Calculated properties

the reaction NH3* → NH2* + H* on Ru(10-15) precovered with 5.9 C2H5 per nm² (1.35 nm² cell) was studied in optB88-vdW//rev-vdW-DF2 (remark: not checked against measurements; the layer rearranges into a lower form than its reference; the layer has a lower arrangement that the search missed; the search may have missed a lower arrangement of the layer), where its reaction energy (each species adsorbed separately) equals -0.38 eV.
Within RPBE//rev-vdW-DF2, PF2O* → PFO* + F* on Rh(111) (remark: not checked against measurements) is found to have a reaction energy (each species adsorbed separately) of 0.69 eV.
Within rev-vdW-DF2, the reaction Ir(acac)* + H* → Ir* + Hacac* on Al/Ir-terminated IrAl(110) (Hacac: acetylacetone (enol), acac: acetylacetonate) (remark: this method puts whole depositions too far uphill) is found to have a reaction energy (each species adsorbed separately) of 0.60 eV.
The reaction [C11H19O2]* + Ru(tmm)(CO)3 → [C11H19O2]Ru(tmm)(CO)2* + CO (Ru(tmm)(CO)3 = tricarbonyl(trimethylenemethane)ruthenium) at a full inhibitor layer of 2,2,6,6-tetramethyl-3,5-heptanedione (enol) (bound by Hthd + OH* → C11H19O2* + H2O; 1.4 per nm²) on amorphous SiO2 with 4.1×10¹⁴ OH/cm² (1.45 nm² surface unit cell) was studied in rev-vdW-DF2//r²SCAN+rVV10 (remark: not checked against measurements; one patch of a glass that a learned potential made; the reference layer relaxed to a lower form; the slab has a lower form), where its reaction energy (from the separated reactants to the adsorbed products) equals 1.48 eV and its reaction energy (from the separated reactants to the separated products) equals 1.49 eV.
Within RPBE//rev-vdW-DF2, cleavage of fluorine from surface-bound SiFCH3, with SiCH3 and F both staying adsorbed, on NiSi2(111) terminated by silicon (remark: not checked against measurements) is found to have a reaction energy (each species adsorbed separately) of -0.32 eV.
Within RPBE//r²SCAN+rVV10, the etch step (*Si)SiH3 + H(g) → *Si• + SiH4(g) (H• breaking the last Si-Si back bond; once the site has reacted with 2 H2) on Si(111), with one H on each top Si atom (1.15 nm² cell) (remark: not checked against measurements; its electronic state is in doubt) is found to have a reaction energy (from the separated reactants to the adsorbed products, before desorption) of -2.13 eV and a desorption energy of the gaseous product of -0.13 eV.
The reaction Si-H + NH3 → Si-NH2 + H2 of one molecule with one Si-H bond in a-SiCN:H (39 at.% H, Si36N22C28H54) (for a single site chosen for its low-energy transition state, bond length 1.5 Å, the Si under attack bound to 2 H, 1 N and 1 C and the departing H to 1 Si) was studied in r²SCAN on r²SCAN+rVV10 geometries (remark: the same calculation in r2SCAN+rVV10 missed its lab check on reaction energies; the glass is a bond-switching model), where its reaction energy (from the free gas and the empty glass, with the by-product removed to the gas, negative if favourable) equals -0.38 eV.
The reaction O-H* + MoCl5 → O-MoCl4* + HCl on amorphous HfO2 with 6.7×10¹⁴ OH/cm² (1.19 nm² surface unit cell) was studied in HSE06-D3(BJ)//r²SCAN+rVV10 (remark: not checked against measurements; one patch of a glass that a learned potential made), where its reaction energy (from the separated reactants to the separated products, with the surface annealed) equals -2.39 eV.